Relaxed structures from a DFT study of Fe on Ga's site in GaAl7N8 (Cm)

They can include metastable forms and reference structures, such as a clean host or a free molecule. Learned potentials proposed many of the starting structures, and made any amorphous part.

A periodic cell (Al28FeGa3N32, charge +2, net moment 1 μB), relaxed in HSE06:
64
Lattice="-5.0094 -6.2314 -5.3961 5.0094 -6.2314 5.3961 -5.0098 -6.2314 5.3975" pbc="T T T"
Al -5.032 -7.764 -2.659
N -4.391 -9.328 -1.855
Al -2.496 -9.334 -1.812
N -4.414 -6.23 -1.79
Al -2.505 -6.23 -1.802
Al -2.496 -3.125 -1.812
N -6.967 -9.355 0.001
Ga -5.003 -9.34 -0.004
N -1.903 -9.334 -0.006
N -1.95 -6.23 -0.003
Ga -0.005 -6.23 -0.003
N -1.903 -3.125 -0.006
N 0.576 -11 0.855
Al -7.456 -10.922 0.892
N -4.36 -10.938 0.902
Al -2.476 -10.858 0.919
Al -2.501 -7.777 0.908
N 0.611 -7.841 0.922
N -4.398 -7.749 0.944
Al -2.501 -4.682 0.908
N 0.611 -4.618 0.922
N 0.576 -1.459 0.854
N -6.914 -14.011 2.683
Al -4.999 -14.005 2.687
N -1.9 -14.022 2.703
N -6.914 -10.911 2.683
Al -4.999 -10.918 2.687
N -1.9 -10.901 2.703
Al -0.023 -10.927 2.737
Al -5.032 -7.837 2.701
N -1.91 -7.779 2.711
Al 0.005 -7.794 2.701
N -1.911 -4.68 2.71
Al 0.005 -4.665 2.702
N 0.618 -9.363 3.541
Al 2.515 -6.23 3.542
N -4.414 -15.565 3.591
Al -2.509 -15.58 3.594
N -4.392 -12.461 3.56
Al -2.501 -12.461 3.604
N -4.414 -9.357 3.591
Al -2.509 -9.343 3.595
Al -2.439 -6.23 3.615
N 0.624 -6.23 3.596
N -4.45 -6.23 3.699
Al -5.029 -15.552 5.358
N -1.909 -12.461 5.402
Al -0.003 -12.461 5.412
Al -5.029 -9.371 5.358
Ga 0.006 -9.351 5.392
N -1.958 -9.336 5.398
Fe -4.992 -6.23 5.391
N -1.871 -6.23 5.395
Al 0.032 -6.23 5.389
N 3.225 -6.23 5.389
Al -2.502 -14.02 6.295
Al -2.502 -10.903 6.295
N 0.611 -10.942 6.341
Al -2.446 -7.769 6.288
N 0.65 -7.753 6.298
Al 2.533 -7.833 6.315
N -1.9 -14.023 8.097
N -1.9 -10.9 8.097
Al -0.023 -10.854 8.097

A periodic cell (Al28FeGa3N32, charge +2, net moment 3 μB), relaxed in HSE06 with forces of up to 0.15 eV/Å left:
64
Lattice="-5.0094 -6.2314 -5.3961 5.0094 -6.2314 5.3961 -5.0098 -6.2314 5.3975" pbc="T T T"
Al -5.03 -7.766 -2.643
N -4.391 -9.331 -1.85
Al -7.522 -9.355 -1.802
Al -2.495 -9.342 -1.812
N -4.414 -6.23 -1.784
Al -2.508 -6.23 -1.792
Al -2.495 -3.118 -1.812
N -6.971 -9.361 0.002
Ga -5.002 -9.349 -0.007
N -1.902 -9.339 -0.007
Al -5.006 -6.23 0.015
N -1.949 -6.23 0.001
Ga -0.009 -6.23 -0.003
N -1.902 -3.121 -0.007
N 0.574 -10.971 0.909
Al -7.454 -10.923 0.904
N -4.362 -10.942 0.909
Al -2.478 -10.849 0.933
N -4.399 -7.762 0.923
Al -2.502 -7.78 0.905
N 0.612 -7.837 0.919
Al -2.502 -4.679 0.905
N 0.613 -4.622 0.919
N 0.574 -1.488 0.909
N -6.913 -14.01 2.693
Al -4.999 -14.005 2.696
N -1.902 -14.021 2.714
N -6.913 -10.913 2.693
Al -4.999 -10.917 2.696
N -1.902 -10.901 2.714
Al -5.024 -7.82 2.679
N -1.904 -7.783 2.705
Al 0.008 -7.796 2.7
N -1.905 -4.676 2.705
Al 0.008 -4.664 2.7
Al -0.021 -10.925 2.753
N 0.618 -9.359 3.546
Al 2.524 -6.23 3.527
N -4.416 -15.576 3.587
N -4.392 -12.461 3.566
Al -2.502 -12.461 3.614
N -4.416 -9.347 3.587
Al -2.512 -9.336 3.594
N -4.439 -6.23 3.596
Al -2.457 -6.23 3.593
N 0.626 -6.23 3.595
Al -5.031 -15.551 5.357
N -1.905 -12.461 5.407
Al -5.031 -9.372 5.357
N -1.962 -9.329 5.398
Ga 0.008 -9.342 5.389
Fe -4.978 -6.23 5.374
N -1.883 -6.23 5.389
Al 0.03 -6.23 5.388
N 3.198 -6.23 5.386
Al -2.503 -14.022 6.294
Al -2.503 -10.9 6.294
N 0.61 -10.929 6.319
Al -2.444 -7.768 6.301
Al 2.531 -7.842 6.33
N 0.648 -7.749 6.305
N -1.897 -14.025 8.088
N -1.897 -10.898 8.088
Al -0.015 -10.871 8.075

A periodic cell (Al28FeGa3N32, charge +3, net moment 2 μB), relaxed in DD-RSH-CAM:
64
Lattice="-5.0094 -6.2314 -5.3961 5.0094 -6.2314 5.3961 -5.0098 -6.2314 5.3975" pbc="T T T"
Al -5.039 -7.775 -2.627
N -4.389 -9.336 -1.848
Al -2.5 -9.334 -1.812
N -4.42 -6.229 -1.787
Al -2.51 -6.23 -1.798
Al -2.5 -3.125 -1.812
N -6.891 -12.461 0.004
N -6.964 -9.355 -0.001
Ga -5 -9.343 -0.008
N -1.912 -9.334 -0.005
N -1.954 -6.23 -0.001
Ga -0.013 -6.229 -0.008
N -1.912 -3.126 -0.006
Al -7.415 -10.911 0.906
N -4.37 -10.938 0.906
N 0.606 -10.889 0.901
Al -2.494 -10.836 0.941
N -4.397 -7.75 0.935
Al -2.504 -7.773 0.908
N 0.615 -7.834 0.92
Al -2.504 -4.686 0.908
N 0.615 -4.625 0.921
N 0.606 -1.57 0.901
N -6.908 -14.01 2.695
Al -4.995 -13.998 2.692
N -1.901 -14.026 2.709
N -6.909 -10.912 2.695
Al -4.996 -10.925 2.692
N -1.901 -10.896 2.71
Al -5.047 -7.863 2.671
N -1.902 -7.788 2.705
Al 0.008 -7.8 2.696
N -1.902 -4.673 2.705
Al 0.008 -4.659 2.697
Al -0.03 -10.916 2.769
N 0.62 -9.355 3.548
Al 2.5 -6.23 3.514
N -4.422 -15.564 3.587
Al -2.514 -15.584 3.597
N -4.389 -12.461 3.562
Al -2.501 -12.461 3.605
N -4.422 -9.358 3.587
Al -2.515 -9.338 3.598
N -4.388 -6.23 3.573
Al -2.381 -6.23 3.602
N 0.612 -6.23 3.593
Al -5.047 -15.519 5.344
Al -5.046 -9.404 5.344
N -1.913 -12.461 5.401
Al -0.011 -12.461 5.417
N -1.954 -9.336 5.396
Ga 0.01 -9.348 5.389
Fe -4.969 -6.23 5.392
Al 0.038 -6.229 5.391
N 3.139 -6.23 5.396
Al -2.5 -14.021 6.29
Al -2.5 -10.901 6.29
N 0.612 -10.941 6.331
Al 2.515 -7.855 6.337
Al -2.406 -7.78 6.302
N 0.639 -7.752 6.301
N -1.906 -14.026 8.094
N -1.906 -10.897 8.095
Al -0.037 -10.828 8.067

A periodic cell (Al28FeGa3N32, charge +2, net moment 3 μB), relaxed in DD-RSH-CAM:
64
Lattice="-5.0094 -6.2314 -5.3961 5.0094 -6.2314 5.3961 -5.0098 -6.2314 5.3975" pbc="T T T"
Al -5.027 -7.784 -2.635
Al -7.523 -9.357 -1.799
N -4.383 -9.344 -1.844
Al -2.49 -9.343 -1.812
N -4.417 -6.23 -1.791
Al -2.509 -6.23 -1.799
Al -2.49 -3.116 -1.812
N -1.914 -12.461 0.019
N -6.971 -9.359 0.003
Ga -5.003 -9.345 -0.007
N -1.909 -9.341 -0.002
Al -5.008 -6.23 0.013
N -1.949 -6.23 -0.004
N -1.909 -3.119 -0.002
Al -7.443 -10.916 0.909
N -4.381 -10.941 0.911
N 0.595 -10.894 0.933
Al -2.501 -10.848 0.945
N -4.396 -7.761 0.912
Al -2.505 -7.777 0.904
N 0.617 -7.835 0.919
Al -2.505 -4.682 0.904
N 0.617 -4.625 0.919
N 0.595 -1.565 0.933
N -6.906 -14.011 2.696
Al -4.996 -14.008 2.698
N -1.9 -14.028 2.716
N -6.906 -10.911 2.696
Al -4.996 -10.915 2.698
N -1.9 -10.895 2.715
Al -5.007 -7.806 2.674
N -1.895 -7.789 2.699
Al 0.007 -7.796 2.698
N -1.895 -4.67 2.699
Al 0.007 -4.663 2.698
Al -0.018 -10.907 2.761
Al 2.513 -6.23 3.519
N -4.418 -15.577 3.589
N -4.386 -12.461 3.561
Al -2.497 -12.461 3.607
N -4.418 -9.345 3.589
Al -2.513 -9.333 3.598
N 0.626 -9.346 3.553
N -4.396 -6.23 3.558
Al -2.463 -6.23 3.574
N 0.62 -6.23 3.597
Fe -4.958 -6.23 5.349
Al -5.039 -15.539 5.353
Ga -5.017 -12.461 5.388
N -1.907 -12.461 5.403
Al -5.039 -9.383 5.353
N -1.962 -9.332 5.399
Ga 0.007 -9.345 5.39
N -1.901 -6.23 5.387
Al 0.02 -6.23 5.388
Al -2.495 -14.022 6.296
Al -2.495 -10.901 6.296
N 0.613 -10.93 6.308
Al -2.434 -7.775 6.305
Al 2.509 -7.843 6.341
N 0.628 -7.75 6.307
N -1.89 -14.021 8.092
N -1.89 -10.901 8.092
Al 0.003 -10.885 8.07

A periodic cell (Al28FeGa3N32, charge +1, net moment 4 μB), relaxed in DD-RSH-CAM with forces of up to 0.17 eV/Å left:
64
Lattice="-5.0094 -6.2314 -5.3961 5.0094 -6.2314 5.3961 -5.0098 -6.2314 5.3975" pbc="T T T"
Al -5.003 -7.793 -2.679
N -4.379 -9.346 -1.839
Al -2.485 -9.345 -1.805
N -4.412 -6.23 -1.806
Al -2.506 -6.23 -1.804
Al -2.484 -3.114 -1.804
N -6.916 -12.461 0.002
Al -4.998 -12.461 0.001
N -1.969 -12.461 0
N -6.964 -9.355 0.002
Ga -5.005 -9.345 -0.01
N -1.897 -9.336 0.001
Al -4.997 -6.23 -0.002
N -1.949 -6.23 -0.006
N -1.897 -3.124 0.002
Al -7.5 -10.903 0.91
N -4.377 -10.939 0.916
N 0.589 -10.864 0.921
Al -2.495 -10.834 0.944
N -4.395 -7.76 0.914
Al -2.502 -7.777 0.898
N 0.617 -7.815 0.922
Al -2.502 -4.683 0.898
N 0.616 -4.645 0.923
N 0.588 -1.595 0.921
N -6.908 -14.016 2.696
Al -4.999 -14.009 2.704
N -1.893 -14.03 2.711
N -6.907 -10.906 2.696
Al -4.999 -10.914 2.704
N -1.892 -10.892 2.71
Al 0.006 -10.898 2.717
Al -5.005 -7.8 2.684
N -1.901 -7.788 2.699
Al 0.008 -7.797 2.698
N -1.901 -4.672 2.699
Al 0.008 -4.662 2.698
N -4.407 -6.23 3.543
Al 2.498 -6.23 3.512
N -4.415 -15.575 3.591
Al -2.511 -15.584 3.601
N -4.379 -12.462 3.56
Al -2.486 -12.461 3.599
N -4.415 -9.348 3.591
Al -2.51 -9.338 3.6
N 0.63 -9.344 3.557
Al -2.479 -6.23 3.587
N 0.607 -6.23 3.599
Al -5.001 -15.556 5.391
Ga -5.007 -12.461 5.394
N -1.897 -12.461 5.398
Al -5.001 -9.367 5.391
N -1.955 -9.336 5.398
Ga 0.004 -9.346 5.386
Fe -4.955 -6.23 5.391
Al -2.501 -14.019 6.29
Al -2.501 -10.903 6.29
N 0.615 -10.931 6.31
Al 2.514 -7.856 6.34
Al -2.491 -7.788 6.306
N 0.632 -7.752 6.312
N -1.895 -14.019 8.088
N -1.895 -10.904 8.087
Al 0.004 -10.891 8.08

A periodic cell (Al28FeGa3N32, net moment 5 μB), relaxed in DD-RSH-CAM:
64
Lattice="-5.0094 -6.2314 -5.3961 5.0094 -6.2314 5.3961 -5.0098 -6.2314 5.3975" pbc="T T T"
Al -5.002 -7.794 -2.693
N -4.381 -9.351 -1.838
Al -2.484 -9.346 -1.804
N -4.415 -6.23 -1.802
Al -2.51 -6.229 -1.806
Al -2.484 -3.112 -1.804
N -6.916 -12.461 0.001
N -6.964 -9.345 -0.004
Ga -5.009 -9.348 -0.003
N -1.902 -9.346 -0.001
Al -5.004 -6.23 0.001
N -1.957 -6.23 -0.003
N -1.902 -3.114 0
Al -7.501 -10.901 0.91
N -4.393 -10.935 0.922
Al -2.498 -10.899 0.904
N 0.626 -10.853 0.929
N -4.391 -7.758 0.913
Al -2.498 -7.792 0.903
N 0.619 -7.816 0.916
Al -2.498 -4.668 0.904
N 0.619 -4.643 0.915
N 0.625 -1.606 0.93
N -6.904 -14.015 2.704
Al -5.003 -14.019 2.702
N -1.896 -14.023 2.699
N -6.903 -10.907 2.705
Al -5.002 -10.903 2.701
N -1.896 -10.9 2.7
Al 0.007 -10.897 2.702
Al -5.002 -7.788 2.692
N -1.893 -7.793 2.698
Al 0.008 -7.789 2.695
N -1.894 -4.665 2.699
Al 0.007 -4.671 2.694
N -4.375 -6.229 3.533
N -4.414 -15.579 3.597
Al -2.509 -15.576 3.59
N -4.381 -12.461 3.555
Al -2.482 -12.462 3.594
N -4.413 -9.344 3.597
Al -2.508 -9.345 3.589
N 0.629 -9.341 3.558
Al -2.479 -6.23 3.585
N 0.591 -6.229 3.591
Al 2.496 -6.231 3.587
Al -5.004 -15.573 5.4
Ga -5.011 -12.461 5.394
N -1.902 -12.46 5.397
Al -5.004 -9.349 5.4
N -1.956 -9.346 5.392
Ga -0.001 -9.343 5.392
Fe -4.996 -6.229 5.394
Al 0.01 -6.231 5.397
N 3.046 -6.23 5.391
Al -2.497 -14.015 6.299
Al -2.497 -10.906 6.3
N 0.618 -10.933 6.309
Al -2.493 -7.789 6.306
N 0.614 -7.757 6.32
Al 2.509 -7.792 6.3
N -1.895 -14.015 8.094
N -1.896 -10.908 8.096
Al 0.006 -10.903 8.087

A periodic cell (Al28FeGa3N32, charge -1, net moment 4 μB), relaxed in DD-RSH-CAM with forces of up to 0.12 eV/Å left:
64
Lattice="-5.0094 -6.2314 -5.3961 5.0094 -6.2314 5.3961 -5.0098 -6.2314 5.3975" pbc="T T T"
Al -4.995 -7.804 -2.697
N -4.378 -9.361 -1.825
Al -2.483 -9.349 -1.799
N -4.415 -6.228 -1.802
Al -2.512 -6.229 -1.807
Al -2.481 -3.111 -1.801
N -6.908 -12.462 0.003
Al -4.984 -12.461 0.002
Ga -5.01 -9.352 -0.002
N -6.956 -9.339 -0.008
N -1.901 -9.348 0.004
Al -4.996 -6.229 0.001
N -1.959 -6.231 -0.002
N -1.902 -3.116 0.003
Al -7.514 -10.897 0.91
N -4.405 -10.926 0.934
Al -2.501 -10.92 0.899
N -4.394 -7.766 0.903
Al -2.502 -7.795 0.903
N 0.618 -7.8 0.911
Al -2.504 -4.667 0.903
N 0.616 -4.658 0.913
N 0.656 -10.778 0.963
N 0.639 -1.679 0.974
N -6.902 -14.015 2.71
Al -5.006 -14.019 2.707
N -1.897 -14.026 2.704
N -6.895 -10.908 2.712
Al -5 -10.901 2.706
N -1.892 -10.898 2.702
Al 0.019 -10.888 2.686
Al -4.991 -7.765 2.695
N -1.884 -7.802 2.692
Al 0.011 -7.79 2.692
N -1.885 -4.657 2.692
Al 0.01 -4.67 2.693
N -4.334 -6.22 3.447
N -4.416 -15.577 3.594
Al -2.51 -15.578 3.591
N -4.377 -12.461 3.557
Al -2.477 -12.461 3.589
N -4.414 -9.341 3.594
Al -2.509 -9.346 3.589
N 0.633 -9.333 3.567
Al -2.485 -6.23 3.581
N 0.582 -6.23 3.58
Al 2.498 -6.233 3.603
Al -4.994 -15.576 5.409
Ga -5.013 -12.461 5.39
N -1.897 -12.46 5.396
Al -4.996 -9.345 5.408
N -1.952 -9.349 5.389
Ga -0.006 -9.338 5.388
Fe -4.993 -6.232 5.395
N 2.942 -6.24 5.395
Al -2.499 -14.016 6.298
Al -2.501 -10.905 6.298
N 0.614 -10.921 6.295
Al -2.517 -7.792 6.305
N 0.595 -7.767 6.33
Al 2.497 -7.783 6.299
N -1.893 -14.017 8.091
N -1.898 -10.907 8.092
Al 0.014 -10.916 8.084

A periodic cell (Al28FeGa3N32, charge -2, net moment 3 μB), relaxed in DD-RSH-CAM:
64
Lattice="-5.0094 -6.2314 -5.3961 5.0094 -6.2314 5.3961 -5.0098 -6.2314 5.3975" pbc="T T T"
Al -4.986 -7.799 -2.717
N -4.376 -9.36 -1.819
Al -2.483 -9.348 -1.801
N -4.412 -6.23 -1.794
Al -2.512 -6.23 -1.8
Al -2.483 -3.112 -1.8
N -6.872 -12.461 0.003
Al -4.932 -12.461 0.003
Ga -5.013 -9.353 -0.003
N -6.954 -9.338 -0.012
N -1.897 -9.342 0.003
Al -4.99 -6.229 0.005
N -1.956 -6.23 0.005
N -1.897 -3.117 0.003
Al -7.525 -10.909 0.903
N -4.412 -10.908 0.946
Al -2.497 -10.917 0.898
N -4.397 -7.772 0.899
Al -2.507 -7.795 0.907
N 0.613 -7.8 0.903
Al -2.506 -4.664 0.907
N 0.614 -4.659 0.903
N 0.679 -10.746 1.002
N 0.677 -1.71 0.999
N -6.894 -14.01 2.719
Al -5.004 -14.022 2.709
N -1.892 -14.026 2.707
N -6.893 -10.913 2.719
Al -5.003 -10.9 2.709
N -1.892 -10.898 2.707
Al 0.024 -10.892 2.681
Al -4.987 -7.762 2.704
N -1.878 -7.807 2.69
Al 0.013 -7.796 2.687
N -1.879 -4.652 2.691
Al 0.013 -4.664 2.686
N -4.309 -6.23 3.393
N -4.412 -15.577 3.595
Al -2.508 -15.578 3.591
N -4.373 -12.461 3.557
Al -2.473 -12.462 3.587
N -4.41 -9.346 3.594
Al -2.507 -9.344 3.59
N 0.634 -9.331 3.578
Al -2.491 -6.23 3.593
N 0.573 -6.229 3.554
Al 2.5 -6.231 3.597
Al -4.985 -15.604 5.415
Ga -5.01 -12.461 5.389
N -1.894 -12.461 5.397
N -1.944 -9.353 5.384
Al -4.985 -9.318 5.414
Ga -0.003 -9.339 5.394
N 2.791 -6.23 5.387
Fe 4.904 -6.223 5.373
Al -2.506 -14.022 6.295
Al -2.505 -10.9 6.297
N 0.613 -10.919 6.296
Al -2.517 -7.782 6.299
N 0.597 -7.784 6.343
Al 2.511 -7.775 6.293
N -1.895 -14.022 8.084
N -1.895 -10.901 8.086
Al 0.022 -10.93 8.101

A periodic cell (Al28FeGa3N32, charge -3, net moment 2 μB), relaxed in DD-RSH-CAM:
64
Lattice="-5.0094 -6.2314 -5.3961 5.0094 -6.2314 5.3961 -5.0098 -6.2314 5.3975" pbc="T T T"
Al -4.979 -7.781 -2.709
Al -7.498 -9.352 -1.813
N -4.379 -9.338 -1.81
Al -2.493 -9.347 -1.799
N -4.418 -6.23 -1.756
Al -2.519 -6.229 -1.783
Al -2.493 -3.112 -1.798
N -6.834 -12.462 0.01
N -6.958 -9.361 -0.017
Ga -5.017 -9.33 0.018
N -1.945 -9.329 0.017
N -1.976 -6.23 0.02
Ga -0.016 -6.229 -0.011
N -1.945 -3.13 0.017
N -2.194 -12.461 0.082
Al -7.521 -10.926 0.908
N -4.419 -10.907 0.94
Al -2.518 -10.893 0.922
Al -2.529 -7.789 0.938
N 0.588 -7.84 0.86
Al -2.53 -4.671 0.938
N 0.587 -4.619 0.86
N 0.673 -10.836 0.994
N -4.425 -7.766 0.954
N 0.672 -1.624 0.994
N -6.893 -14.003 2.727
Al -5 -14.02 2.707
N -1.878 -14.024 2.713
N -6.892 -10.918 2.727
Al -5 -10.902 2.707
N -1.877 -10.898 2.713
Al 0.031 -10.91 2.687
N -1.819 -7.819 2.688
Al 0.064 -7.811 2.667
N -1.819 -4.641 2.688
Al 0.063 -4.648 2.667
Al -5.034 -7.747 2.836
N -4.137 -6.229 3.35
N -4.379 -12.461 3.548
N -4.371 -15.539 3.57
Al -2.479 -12.461 3.581
N -4.371 -9.383 3.57
N 0.63 -9.353 3.586
Al -2.489 -9.339 3.583
Al -2.364 -6.23 3.58
N 0.61 -6.23 3.555
Al 2.592 -6.23 3.636
Al -5.027 -15.713 5.359
N -1.922 -12.461 5.389
Ga -0.008 -9.361 5.414
N -1.949 -9.33 5.379
Al -5.027 -9.21 5.359
Al 0.097 -6.229 5.393
Al -0.004 -12.462 5.452
Al -2.537 -14.041 6.266
Al -2.538 -10.881 6.266
N 0.584 -10.926 6.35
Al -2.512 -7.765 6.304
N 0.59 -7.783 6.336
Al 2.491 -7.797 6.318
N -1.964 -14.044 8.038
N -1.965 -10.879 8.038
Al -0.025 -10.944 8.232
Fe -0.161 -12.461 10.474

A periodic cell (Al28FeGa3N32, charge +2, net moment 1 μB), relaxed in DD-RSH-CAM:
64
Lattice="-5.0094 -6.2314 -5.3961 5.0094 -6.2314 5.3961 -5.0098 -6.2314 5.3975" pbc="T T T"
Al -5.034 -7.777 -2.641
N -4.385 -9.338 -1.846
Al -2.494 -9.337 -1.811
N -4.418 -6.23 -1.789
Al -2.507 -6.23 -1.8
Al -2.494 -3.123 -1.811
N -6.96 -9.351 -0.003
Ga -5.002 -9.343 -0.006
N -1.908 -9.337 -0.005
N -1.951 -6.23 -0.002
Ga -0.005 -6.23 -0.006
N -1.908 -3.123 -0.005
Al -7.441 -10.906 0.904
N -4.379 -10.937 0.911
Al -2.496 -10.855 0.926
N 0.622 -10.864 0.928
N -4.394 -7.753 0.932
Al -2.501 -7.778 0.906
N 0.616 -7.83 0.92
Al -2.501 -4.682 0.906
N 0.616 -4.63 0.92
N 0.622 -1.596 0.928
N -6.906 -14.012 2.695
Al -4.998 -14.003 2.697
N -1.903 -14.023 2.705
N -6.906 -10.911 2.695
Al -4.998 -10.919 2.697
N -1.903 -10.899 2.705
Al -5.036 -7.846 2.679
N -1.898 -7.788 2.703
Al 0.009 -7.797 2.697
N -1.898 -4.672 2.703
Al 0.009 -4.663 2.697
Al -0.025 -10.914 2.755
N 0.624 -9.353 3.55
N -4.39 -6.23 3.542
Al 2.499 -6.23 3.531
N -4.417 -15.567 3.591
Al -2.511 -15.582 3.594
N -4.386 -12.461 3.56
Al -2.497 -12.461 3.604
N -4.417 -9.355 3.591
Al -2.511 -9.34 3.595
Al -2.419 -6.23 3.595
N 0.607 -6.23 3.594
Al -5.034 -15.534 5.36
N -1.906 -12.461 5.401
Al -0.001 -12.461 5.414
Al -5.034 -9.388 5.36
N -1.951 -9.34 5.393
Ga 0.008 -9.348 5.39
Fe -4.97 -6.23 5.389
N -1.897 -6.23 5.397
Al 0.025 -6.23 5.392
N 3.085 -6.23 5.389
Al -2.5 -14.02 6.291
Al -2.5 -10.903 6.291
N 0.615 -10.938 6.328
Al -2.432 -7.785 6.3
N 0.63 -7.754 6.307
Al 2.514 -7.837 6.322
N -1.903 -14.024 8.092
N -1.903 -10.899 8.092
Al -0.026 -10.845 8.076
